Computed values

Calculations on the aqueous cleavage of the Si-N bond of Si(NH2)3-N(CH3)SiH3 (a cluster model of SiCN) by HF (3 further explicit waters, etchant at 1 mol/L, associative path) with r2SCAN-D4/SMD//B3LYP-D4 (remark: this method missed its lab check; probably overstates the barrier, as another protonated group would leave first; ωB97M-V's Si-N barriers are far below those from measured etch rates) yield a Gibbs energy of activation at 25 °C taken as the largest increase from the reactants or any preceding minimum of 40.4 kJ/mol and a decadic logarithm of the Eyring–Polanyi rate per bond in s⁻¹ at 25 °C with etchant at 1 mol dm⁻³ of 5.7.

With ωB97M-V/C-PCM//B3LYP-D4, we obtain for the aqueous reaction of H3PO4 with Si(NHSiH3)(NH2)2–NH2 (a molecular model of silicon nitride) to cleave the Si–N linkage (extra explicit waters: 3, etchant: 1 M, mechanism: associative) (remark: this method missed its lab check; ωB97M-V's Si-N barriers are far below those from measured etch rates) a Gibbs energy of activation at 25 °C taken as the largest increase from the reactants or any preceding minimum of 46.5 kJ/mol and a decadic logarithm of the Eyring–Polanyi rate per bond in s⁻¹ at 25 °C with etchant at 1 mol dm⁻³ of 4.6.

With r2SCAN-D4/SMD//B3LYP-D4, we obtain for the aqueous Si(OH)F2-OSiH3 + H2SO4 reaction (Si–O cleavage, SiO2 cluster model) (3 additional explicit water molecules, 1 M preassociated etchant, associative pathway) (remark: this method missed its lab check) a Gibbs energy of activation at 25 °C taken as the largest increase from the reactants or any preceding minimum of 67.8 kJ/mol and a lg(k/s⁻¹) per bond from Eyring theory at 25 °C and c(preassociated etchant) = 1 mol/L of 0.9.

With r2SCAN-D4/SMD//B3LYP-D4, we obtain for the acid hydrolysis of the Si–Si bond in the silicon cluster model Si(SiH3)(OH)2-SiH3 by H3O⁺ in aqueous solution (3 added explicit waters, c(etchant) = 1 mol/L, associative path instead of the lowest path located) (remark: this method missed its lab check; probably too high, as the hydronium must stay beside the bond) a Gibbs energy of activation at 25 °C taken as the largest increase from the reactants or any preceding minimum of 140.6 kJ/mol.

Calculations on the Ge-Ge bond-breaking attack of HF2⁻(aq) on the Ge(GeH3)3-GeH3 cluster model of germanium (extra explicit H2O: 3, etchant: 1 mol/L, pathway: direct, no adduct) with ωB97M-V/C-PCM//B3LYP-D4 (remark: this method missed its lab check; ωB97M-V's barriers for Ge and SiGe are far above those from measured etch rates) yield a Gibbs energy of activation at 25 °C taken as the largest increase from the reactants or any preceding minimum of 183.5 kJ/mol and a decadic logarithm of the Eyring–Polanyi rate per bond in s⁻¹ at 25 °C with etchant at 1 mol dm⁻³ of -19.4.

With ωB97M-V/C-PCM//B3LYP-D4, we obtain for the aqueous-phase reaction of HF, aided by H3O⁺, with the silicon nitride model compound Si(NH2)3-NH2 to break the Si–N bond (3 more waters included explicitly, 1 mol dm⁻³ etchant with its components already associated, proceeds associatively, not by the lowest path found) (remark: this method missed its lab check; ωB97M-V's Si-N barriers are far below those from measured etch rates) a Gibbs energy of activation at 25 °C taken as the largest increase from the reactants or any preceding minimum of 35.9 kJ/mol.

Calculations on the aqueous cleavage of the Ge-H bond of GeH(GeH3)2-H (a cluster model of germanium) by HF (3 further explicit waters, etchant at 1 mol/L, direct path with no adduct) with r2SCAN-D4/SMD//B3LYP-D4 (remark: this method missed its lab check; ωB97M-V's barriers for Ge and SiGe are far above those from measured etch rates) yield a Gibbs energy of activation at 25 °C taken as the largest increase from the reactants or any preceding minimum of 128.6 kJ/mol and a decadic logarithm of the Eyring–Polanyi rate per bond in s⁻¹ at 25 °C with etchant at 1 mol dm⁻³ of -9.7.

With r2SCAN-D4/SMD//B3LYP-D4, we obtain for the hydrolysis of the Ge-Ge bond in GeH(GeH3)F-GeH3 (a cluster model of germanium) in aqueous solution (neat H₂O, associative path, 3 added explicit H₂O) (remark: this method missed its lab check; ωB97M-V's barriers for Ge and SiGe are far above those from measured etch rates) a Gibbs energy of activation at 25 °C taken as the largest increase from the reactants or any preceding minimum of 130.2 kJ/mol and a per-bond log10 TST rate (rate in s⁻¹) in water alone at T = 25 °C of -10.0.